First-principles data

NbVCu4 [C2/m] was studied in PET-OMat-S (machine-learned potential), where its excess enthalpy over a mechanical mixture of Immm NbCu2 and Immm VCu2 equals 1.355 meV/atom.